Computed values

We ran DFT-LDA on Pt3Ni5GeSi3 (space group Pm) and found that its density of states within about 0.4 eV of the Fermi energy is 0.248 states/eV per atom.
We ran HSE06 hybrid DFT on a neutral Ni vacancy (9-fold site) in intermetallic ScNiAl (space group P31m) (supercell of 27 atoms) and found that its density of states within about 0.4 eV of the Fermi energy is 0.533 states/eV per atom.
When TaNiAl6 (space group C2) is calculated with r2SCAN meta-GGA, the density of states within about 0.4 eV of the Fermi energy is 0.318 states/eV per atom.
We ran r2SCAN meta-GGA on a neutral Nb antisite on the Cr site in NbCrCN (space group R3m) (supercell of 28 atoms) and found that its density of states within about 0.4 eV of the Fermi energy is 0.325 states/eV per atom, its DOS spin polarization near EF is -2.13 %, its total spin moment per cell is 10.23 μB and its max. atomic spin moment ms is 2.133 μB.
We ran r2SCAN meta-GGA on a neutral Pt vacancy (site 2 of 5) in Mg3Pt12Ag (space group P4/mmm) (32-atom cell) and found that its density of states within about 0.4 eV of the Fermi energy is 0.729 states/eV per atom.
When Ti3Ag (space group P4/nmm) is calculated with r2SCAN meta-GGA, the density of states within about 0.4 eV of the Fermi energy is 1.095 states/eV per atom.
When the calcium platinum aluminum germanide Ca2Pt3AlGe4 (space group P-4m2) is calculated with r²SCAN+SOC, the density of states within about 0.4 eV of the Fermi energy is 0.385 states/eV per atom.
We ran DFT-LDA on intermetallic V3Cr4 (space group R-3) and found that its density of states within about 0.4 eV of the Fermi energy is 0.853 states/eV per atom.
We ran DFT (PBEsol) on a neutral Rh vacancy (site 3 of 5) in ScZr3Rh12 (space group P4/mmm) (32-atom cell) and found that its density of states within about 0.4 eV of the Fermi energy is 0.928 states/eV per atom.
When Si on the Al site in intermetallic Sc2Co3Al (space group R-3m) (1 in every 4 substituted) is calculated with v2-sregTM, the density of states within about 0.4 eV of the Fermi energy is 1.132 states/eV per atom.
We ran DFT (PBEsol) on Cl on the F site (site 1 of 2) in tungsten mercury thallium fluoride WHg2TlF6 (space group Immm) (1 in every 18 substituted) and found that its density of states within about 0.4 eV of the Fermi energy is 0.791 states/eV per atom.
We ran r2SCAN meta-GGA on Ru4CuNiCoPt (space group I4mm) and found that its density of states within about 0.4 eV of the Fermi energy is 1.094 states/eV per atom, its DOS spin polarization near EF is 10.04 % and its max. atomic spin moment ms is 1.900 μB.
When B2 AlCo is calculated with DFT-LDA, the density of states within about 0.4 eV of the Fermi energy is 0.493 states/eV per atom.
We ran DFT (PBEsol) on LaCo2Pt3 (space group Cmmm) and found that its density of states within about 0.4 eV of the Fermi energy is 1.071 states/eV per atom, its DOS spin polarization near EF is -47.38 %, its polycrystalline shear modulus in the Voigt-Reuss-Hill approximation is 69.49 GPa, its aggregate Young's modulus Y (VRH) is 183.7 GPa, its max. atomic spin moment ms is 1.674 μB and its isotropic Poisson ratio (VRH) is 0.322.
We ran r2SCAN meta-GGA on a neutral Ni vacancy (site 3 of 4) in tantalum nickel antimonide TaNi9Sb2 (space group P4/mmm) (supercell of 48 atoms) and found that its density of states within about 0.4 eV of the Fermi energy is 0.621 states/eV per atom.
When the gold chromium gallium sulfide AuCr4GaS8 (space group F-43m) is calculated with HSE06 hybrid DFT (remark: not the ground state), the density of states within about 0.4 eV of the Fermi energy is 0.040 states/eV per atom, the DOS spin polarization near EF is 34.25 % and the max. atomic spin moment ms is 2.916 μB.
When a substitutional Sn atom in rhombohedral Bi (1 in every 32 substituted) is calculated with HSEsol (remark: doubtful), the density of states within about 0.4 eV of the Fermi energy is 0.194 states/eV per atom.
When Mn on the Nb site in CuNb2C MAX phase (1 in every 16 substituted) is calculated with HSE06 hybrid DFT, the density of states within about 0.4 eV of the Fermi energy is 0.468 states/eV per atom.
When ZrPd2Si2 (space group I4/mmm) is calculated with GAM, the density of states within about 0.4 eV of the Fermi energy is 0.476 states/eV per atom.
We ran TASK on a neutral U vacancy in intermetallic U2Ir2Sn (space group P4/mbm) (supercell of 30 atoms) and found that its density of states within about 0.4 eV of the Fermi energy is 1.326 states/eV per atom, its DOS spin polarization near EF is 62.61 %, its total spin moment per cell is 20.23 μB and its max. atomic spin moment ms is 2.100 μB.
When Zr3NbTe8 (space group R-3m) is calculated with r²SCAN+D3(BJ), the density of states within about 0.4 eV of the Fermi energy is 0.416 states/eV per atom.
We ran r²SCAN+SOC on a neutral Sc interstitial in Sc3ZnAl3Ge2 (space group P31m) (27-atom cell) and found that its density of states within about 0.4 eV of the Fermi energy is 0.494 states/eV per atom.
When Sc on the Mo site (next to 5 Se and 1 Te) in Mo3NbSe7Te (space group P1) (1 in every 6 substituted) is calculated with r²SCAN+D3(BJ)-ATM, the density of states within about 0.4 eV of the Fermi energy is 0.556 states/eV per atom.
We ran HISS on a neutral Au vacancy (site 2 of 3) in intermetallic Ni3Au3InSn5 (space group P3m1) (supercell of 36 atoms) and found that its density of states within about 0.4 eV of the Fermi energy is 0.345 states/eV per atom.